transition-state theory on rev-vdW-DF2//r2SCAN+rVV10 predicts that the etch step (*N)HfF3 + HCl(g) → *NH + HfClF3(g) (HCl breaking the last Hf-N back bond; once the site has reacted with 2 HF; Hf in place of the reacting Si atom; the site also has a dative bond to *NH2) on β-Si₃N₄(0001) passivated by 6.0 NH₂ and 6.0 NH per nm² (in-plane supercell area: 1.50 nm2) (remark: r2SCAN+rVV10 missed its lab check on barriers; a higher saddle may lie on the way) has a log10 of the rate per vacant site in s⁻¹ for barrier crossing from the gas phase, 1 Torr and 250 °C of -4.8, a log10 of the rate per vacant site in s⁻¹ for barrier crossing from the gas phase, 1 Torr and 600 °C of -2.1, a log10 k (k in s⁻¹) at 25 °C, starting from the adsorbed state of -13.1, a log10 k (k in s⁻¹) at 250 °C, starting from the adsorbed state of -2.1 and a log10 k (k in s⁻¹) at 600 °C, starting from the adsorbed state of 3.8.

transition-state theory on r2SCAN+rVV10 gives the reaction SbH3(g) → SbH2* + H* (dissociative adsorption; SbH2 goes to the In atom and H to the P atom) at two bonded surface atoms (bare In and bare P) on clean InP(110) (1.47 nm² cell) (remark: this method missed its lab check on barriers) a base-10 logarithm of the forward reaction rate (s⁻¹ per vacant site) for the gaseous reactant at 1 Torr and 400 °C of 0.1, a base-10 logarithm of the forward reaction rate (s⁻¹ per vacant site) for the gaseous reactant at 1 Torr and 550 °C of 0.6, a base-10 logarithm of the forward reaction rate (s⁻¹ per vacant site) for the gaseous reactant at 1 Torr and 700 °C of 1.0, a log10 k for the surface reaction of the adsorbed reactant (k in s⁻¹, 400 °C) of 5.9, a log10 k for the surface reaction of the adsorbed reactant (k in s⁻¹, 550 °C) of 7.2 and a log10 k for the surface reaction of the adsorbed reactant (k in s⁻¹, 700 °C) of 8.0.

transition-state theory on HSE06-D3(BJ)//r2SCAN+rVV10 with a CCSD(T) cluster correction predicts that the etch step (*Ge)2(*GeH)Ge• + CH3Cl(g) → (*Ge)2(*GeH)GeCl + CH3(g) (the dangling bond taking Cl from CH3Cl) on Ge(100)-(2×1), with one H on each dimer atom (1.28 nm² cell) (remark: this method missed its lab check on barriers; semilocal DFT tends to lower or remove radicals' barriers) has a base-10 logarithm of the reaction rate in s⁻¹ per unoccupied site, starting from the gaseous reactant at 1 Torr and 25 °C of -5.0, a base-10 logarithm of the reaction rate in s⁻¹ per unoccupied site, starting from the gaseous reactant at 1 Torr and 250 °C of -1.3, a base-10 logarithm of the reaction rate in s⁻¹ per unoccupied site, starting from the gaseous reactant at 1 Torr and 600 °C of 1.0, a log₁₀ of the surface reaction rate constant k (s⁻¹) from the adsorbed state at 25 °C of 0.5, a log₁₀ of the surface reaction rate constant k (s⁻¹) from the adsorbed state at 250 °C of 5.7 and a log₁₀ of the surface reaction rate constant k (s⁻¹) from the adsorbed state at 600 °C of 8.6.

transition-state theory on rev-vdW-DF2//r2SCAN+rVV10 predicts that the reaction O-SiH2(NEt2)* + H2O → O-SiH2(OH)* + HNEt2 (co-reactant's ligand exchange; following O-H* + SiH2(NEt2)2 → O-SiH2(NEt2)* + HNEt2; the grafted Si is bonded to one O of the surface) on hydroxylated Al₂O₃(0001) of the α phase, with 15.3 bridging OH groups per nm² (computational cell spanning 1.37 nm^2) (remark: r2SCAN+rVV10 missed its lab check on barriers; a higher saddle may lie on the way) has a base-10 logarithm of the forward reaction rate (s⁻¹ per vacant site) for the gaseous reactant at 1 Torr and 100 °C of -13.2, a base-10 logarithm of the forward reaction rate (s⁻¹ per vacant site) for the gaseous reactant at 1 Torr and 200 °C of -10.0, a base-10 logarithm of the forward reaction rate (s⁻¹ per vacant site) for the gaseous reactant at 1 Torr and 300 °C of -7.9, a base-10 logarithm of the forward reaction rate (s⁻¹ per vacant site) for the gaseous reactant at 1 Torr and 400 °C of -6.4, a log10 k for the surface reaction of the adsorbed reactant (k in s⁻¹, 100 °C) of -10.8 and a log10 k for the surface reaction of the adsorbed reactant (k in s⁻¹, 200 °C) of -6.0.